Calculated properties

1. (11-20)-oriented InCuGa2O4 surface [P-6m2], 7.5 Å thick: DFT (PBEsol) work function 4.47 eV
2. LiFePb2O6, (010) film, about 8 Å thick (on the ordered crystal's own axes), with Sn for the outermost Pb: r2SCAN meta-GGA work function 5.12 eV
3. (10-10)-oriented Rh2NiZn3 surface [P-3m1], 3.6 Å thick: r2SCAN+rVV10 work function 4.69 eV
4. Co2Ge, (100)-oriented slab, thickness: approx. 7 Å: DFT (PBEsol) work function 4.66 eV
5. (110)-oriented TaMo surface [P4mm], 4.5 Å thick: HSE06 hybrid DFT work function 4.57 eV
6. (010)-oriented Mo2Si3C5 surface [Imm2], 7.6 Å thick: HSE12s work function 5.12 eV
7. (100)-oriented La5In3 surface [I4/mcm], 12.7 Å thick: r2SCAN meta-GGA work function 3.24 eV
8. Ca6PdBi2, (10-10)-oriented slab, ~7 Å thick, indexed on the ordered crystal's axes, outermost Ca replaced by Mg: DFT (PBEsol) work function 3.86 eV
9. (100)-oriented CrP2 surface [C2/m], 10.6 Å thick: DFT (PBEsol) work function 4.65 eV
10. (110)-oriented BaIn3Bi2 surface [C2/m], 10.6 Å thick: r2SCAN meta-GGA work function 3.51 eV
11. SrNi2In2, (001)-oriented slab, ~10 Å thick, indexed on the ordered crystal's axes, outermost In replaced by Tl: HISS+SOC work function 4.08 eV
12. (100)-oriented TiAl6 surface [C2/m], 4.7 Å thick: WC work function 3.76 eV
13. V4InC2Sb [P-6m2], (11-20) surface, 4.6 Å film: HSE06 hybrid DFT work function 4.17 eV
14. (11-20)-oriented Ta2CN surface [P-6m2], 4.5 Å thick: r2SCAN meta-GGA work function 4.22 eV
15. (001)-oriented ScGaAl surface [Pnma], 7.9 Å thick: r2SCAN meta-GGA work function 3.33 eV
16. (110)-oriented VCo4Al5 surface [P4/mmm], 5.9 Å thick: DFT (PBEsol) (remark: doubtful) work function 4.77 eV
17. BaCuSi [P4/nmm], (100) surface, 6.2 Å film: r2SCAN meta-GGA work function 2.14 eV
18. (10-10)-oriented Mg2MnPd3 surface [P-3m1], 3.8 Å thick: DFT (PBEsol) (remark: not the ground state) work function 4.06 eV
19. (100)-oriented BaGaAl surface [P4/nmm], 6.7 Å thick: SCAN+rVV10 (remark: doubtful) work function 3.00 eV
20. (101)-oriented Ba3Mg2 surface [P4/mmm], 16.8 Å thick: DFT (PBEsol) work function 2.72 eV
21. Nb2Rh [I4/mcm], (101) surface, 10.0 Å film: vdW-DF-C09 work function 4.04 eV
22. (010)-oriented AuCu5 surface [Cmmm], 11.0 Å thick: DFT-LDA work function 4.79 eV
23. (110)-oriented SrPt2In2 surface [C2/m], 12.1 Å thick: r2SCAN+SOC work function 4.19 eV
24. (101)-oriented Hf5Ru4Zn surface [P4/mmm], 12.6 Å thick: HSEsol work function 3.74 eV
25. (100)-oriented AlAsO4 surface [Cmmm], 9.0 Å thick: DFT (PBEsol) work function 7.58 eV
26. (0001)-oriented Rh2Pt surface [P-3m1], 6.6 Å thick: r2SCAN meta-GGA work function 5.13 eV
27. BaAg, (010)-oriented slab, thickness ~10 Å, Au replacing the outermost Ag atoms: BEEF-vdW work function 2.76 eV
28. (100)-oriented Ta3Mo5 surface [I4/mmm], 9.0 Å thick: HSE06 hybrid DFT work function 4.62 eV
29. (101)-oriented CsRh2As2 surface [I4/mmm], 3.8 Å thick: DFT (PBEsol) work function 3.96 eV
30. La3NTeSe [P21/m], (010) surface, 4.2 Å film: r2SCAN+SOC work function 2.28 eV
31. Ni6GaAl5 [Cmmm], (010) surface, 6.1 Å film: HSE06 hybrid DFT work function 4.78 eV
32. (100)-oriented V5Ge surface [Cmmm], 8.2 Å thick: r2SCAN+D3(BJ)-ATM+SOC work function 4.87 eV